Simulation summary

DFT-HSE06 predicts that substitutional arsenic on the aluminum site in wurtzite aluminum nitride [P6_3mc, No. 186] (remark: a further charge may be stable) has a highest stable charge q of 2 e. r²SCAN with HSE06 band edges predicts that substitutional molybdenum on the magnesium site in rutile magnesium fluoride (remark: a further charge may be stable; the carriers may be the host's own; a charge may not be stable) has a highest stable charge q of 3 e. DD-RSH-CAM predicts that As on Mo's site in 3R-MoS2 [R3m] (remark: this method missed its lab check) has a highest stable charge q of 0.00 e. r²SCAN with HSE06 band edges gives substitutional tantalum on the cadmium site in zinc blende cadmium sulfide (remark: a further charge may be stable) a highest stable charge q of 3 e and a lowest thermodynamically stable charge state of 0.00 e. r²SCAN with HSE06 band edges predicts that interstitial Si in wurtzite GaN [P63mc] (remark: a further charge may be stable; a lower state may be missing) has a highest stable charge q of 4 e and a lowest thermodynamically stable charge state of 0.00 e. DD-RSH-CAM gives substitutional iodine on the carbon site in β-silicon carbide (remark: a further charge may be stable) a highest stable charge q of 3 e and a lowest thermodynamically stable charge state of 0.00 e. DD-RSH-CAM predicts that Ta on Ge's site in GeSi3 [P-4m2] (an ordered alloy) (remark: this method missed its lab check) has a highest stable charge q of 1 e and a lowest thermodynamically stable charge state of -1 e. DFT-HSE06 predicts that Pd on Si's site in β-Si3N4 [P63/m] has a highest stable charge q of 1 e and a lowest thermodynamically stable charge state of -4 e. r²SCAN with HSE06 band edges predicts that chlorine at an interstitial site in alpha-tellurium dioxide [P4_12_12, No. 92] (remark: a lower state may be missing) has a highest stable charge q of 1 e and a lowest thermodynamically stable charge state of -1 e. r²SCAN with HSE06 band edges gives Li on Zr's site in ZrO2 [P42/nmc] a highest stable charge q of 2 e and a lowest thermodynamically stable charge state of -3 e. DD-RSH-CAM gives interstitial B in anatase TiO2 [I41/amd] (remark: a lower state may be missing; this method missed its lab check) a highest stable charge q of 3 e and a lowest thermodynamically stable charge state of 0.00 e. r²SCAN with HSE06 band edges predicts that substitutional vanadium on the zinc site in zincite (zinc oxide) (remark: a further charge may be stable; this method missed its lab check) has a highest stable charge q of 3 e and a lowest thermodynamically stable charge state of 0.00 e. DD-RSH-CAM predicts that tungsten at an interstitial site in ordered Hf0.5Zr0.5O2 [P-1, No. 2] (ordered phase of the alloy) (remark: a lower state may be missing; a further charge may be stable; this method missed its lab check) has a highest stable charge q of 6 e and a lowest thermodynamically stable charge state of 0.00 e. DD-RSH-CAM predicts that hydrogen at an interstitial site in zinc blende gallium antimonide [F-43m, No. 216] (remark: this method missed its lab check) has a highest stable charge q of 1 e and a lowest thermodynamically stable charge state of -1 e. r²SCAN with HSE06 band edges predicts that carbon at an interstitial site in α-quartz germanium dioxide [P3_121, No. 152] (remark: a further charge may be stable; a lower state may be missing) has a highest stable charge q of 4 e and a lowest thermodynamically stable charge state of 0.00 e. DFT-HSE06 gives As on B's site in h-BN [P63/mmc] a highest stable charge q of 2 e and a lowest thermodynamically stable charge state of -2 e. DD-RSH-CAM gives Pb on Si's site in Si2ON2 [Cmc21] (remark: a further charge may be stable) a highest stable charge q of 4 e. DFT-HSE06 gives aluminum at an interstitial site in ordered InAs0.25P0.75 [P-43m, No. 215] (ordered phase of the alloy) (remark: a further charge may be stable; a lower state may be missing; this method missed its lab check) a highest stable charge q of 3 e and a lowest thermodynamically stable charge state of 0.00 e. DFT-HSE06 predicts that substitutional tantalum on the indium site in zinc blende indium antimonide (remark: this method missed its lab check) has a highest stable charge q of 1 e and a lowest thermodynamically stable charge state of 0.00 e. DD-RSH-CAM gives P on Si's site in diamond cubic Si [Fd-3m] (remark: a further charge may be stable; this method missed its lab check) a highest stable charge q of 1 e and a lowest thermodynamically stable charge state of 0.00 e. DD-RSH-CAM gives lithium at an interstitial site in rutile tin dioxide (remark: a lower state may be missing; this method missed its lab check) a highest stable charge q of 1 e and a lowest thermodynamically stable charge state of 0.00 e. DFT-HSE06 predicts that aluminum at an interstitial site in cubic indium oxide (remark: a further charge may be stable; a lower state may be missing; this method missed its lab check) has a highest stable charge q of 3 e and a lowest thermodynamically stable charge state of 0.00 e. DD-RSH-CAM predicts that substitutional carbon on the tellurium site in 2H-molybdenum ditelluride [P6_3/mmc, No. 194] (remark: a further charge may be stable) has a highest stable charge q of 0.00 e and a lowest thermodynamically stable charge state of -1 e. r²SCAN+rVV10 with HSE06 band edges predicts that copper at an interstitial site in As2Se3 (arsenic triselenide) [C2/m, No. 12] (remark: a lower state may be missing; this method missed its lab check) has a highest stable charge q of 1 e and a lowest thermodynamically stable charge state of -1 e. DD-RSH-CAM predicts that substitutional palladium on the silicon site in zinc blende Ge0.5Si0.5 (remark: a further charge may be stable) has a highest stable charge q of 0.00 e and a lowest thermodynamically stable charge state of -1 e. r²SCAN with HSE06 band edges predicts that substitutional vanadium on the gallium site in zinc blende gallium arsenide [F-43m, No. 216] (remark: a charge may not be stable; a further charge may be stable; this method missed its lab check) has a highest stable charge q of 0.00 e and a lowest thermodynamically stable charge state of -1 e. DFT-HSE06 gives nickel at an interstitial site in diamond-cubic germanium (remark: a lower state may be missing; a further charge may be stable; a charge may not be stable; this method missed its lab check) a highest stable charge q of 1 e and a lowest thermodynamically stable charge state of 0.00 e. DD-RSH-CAM predicts that substitutional boron on the silicon site in β-molybdenum disilicide (remark: this method missed its lab check) has a highest stable charge q of 0.00 e and a lowest thermodynamically stable charge state of -1 e. r²SCAN with HSE06 band edges predicts that substitutional lithium on the magnesium site in rock salt magnesium oxide (remark: a further charge may be stable; this method missed its lab check) has a highest stable charge q of 0.00 e and a lowest thermodynamically stable charge state of -1 e. DFT-HSE06 predicts that substitutional molybdenum on the aluminum site in Al7BN8 [Cm, No. 8] (alloy with ordered site occupancy, 4b crystallographic site with 4 adjacent nitrogen atoms, 1.90 Å away on average) (remark: a further charge may be stable) has a highest stable charge q of 3 e. r²SCAN with HSE06 band edges gives interstitial Ag in InAl7N8 [Cm] (an ordered alloy) (remark: a lower state may be missing; a further charge may be stable) a highest stable charge q of 1 e and a lowest thermodynamically stable charge state of 0.00 e. DD-RSH-CAM gives substitutional silver on the tin site in inverse spinel zinc orthostannate [P4_122, No. 91] a highest stable charge q of 1 e.